DFT results

Within r²SCAN, VPd$_6$Al (P4/mmm) is found to have a shear elastic modulus of 69 GPa and a modulus of elasticity of 185 GPa. Within r²SCAN+rVV10, CdBeTe2 (P-4m2) is found to have a shear elastic modulus of 22 GPa and a modulus of elasticity of 59 GPa. Within r²SCAN, Ti2BC (Cmcm) is found to have a shear elastic modulus of 175 GPa and a modulus of elasticity of 416 GPa. Within r²SCAN, NaNb$_5$Se$_8$ (C2/m) is found to have a shear elastic modulus of 35 GPa and a modulus of elasticity of 91 GPa. Within r²SCAN, CaMg$_3$O$_4$ (Imm2) is found to have a shear elastic modulus of 53 GPa and a modulus of elasticity of 138 GPa. Y2TeS (R3m) was studied in r²SCAN+rVV10, where its shear elastic modulus equals 51 GPa and its modulus of elasticity equals 126 GPa. Cs4Fe2O5 (C2/c) was studied in r²SCAN+U+rVV10, where its shear elastic modulus equals 15 GPa and its modulus of elasticity equals 40 GPa. Within r²SCAN+U, Li$_2$CoO$_2$F (P$\bar{3}$m1) is found to have a shear elastic modulus of 90 GPa and a modulus of elasticity of 220 GPa. Within r²SCAN+U, ZnMnSnO4 (P4122) is found to have a shear elastic modulus of 62 GPa and a modulus of elasticity of 165 GPa. CaBi$_2$Te$_4$ (R$\bar{3}$m) was studied in r²SCAN+rVV10, where its shear elastic modulus equals 19 GPa and its modulus of elasticity equals 47 GPa. TaO(PO$_4$) (Pnma) was studied in r²SCAN, where its shear elastic modulus equals 65 GPa and its modulus of elasticity equals 172 GPa. Within r²SCAN+rVV10, MgP$_2$ (C2/m) is found to have a shear elastic modulus of 14 GPa and a modulus of elasticity of 37 GPa. fcc Cu was studied in GGA-PBEsol, where its shear elastic modulus equals 60 GPa and its modulus of elasticity equals 161 GPa. Experiment gives Cu (Fm-3m) a shear modulus of 46 GPa (298 K, annealed) and a Young's modulus of 123 GPa (approximate value). Nb$_3$Se$_4$ (P6$_3$/m) was studied in DFT-LDA, where its shear elastic modulus equals 52 GPa and its modulus of elasticity equals 132 GPa. Tl$_2$ZnSnS$_4$ (I$\bar{4}$2m) was studied in r²SCAN+rVV10, where its shear elastic modulus equals 17 GPa and its modulus of elasticity equals 45 GPa. Within r²SCAN, Ba$_3$Ag$_3$In (Cmcm) is found to have a shear elastic modulus of 11 GPa and a modulus of elasticity of 29 GPa.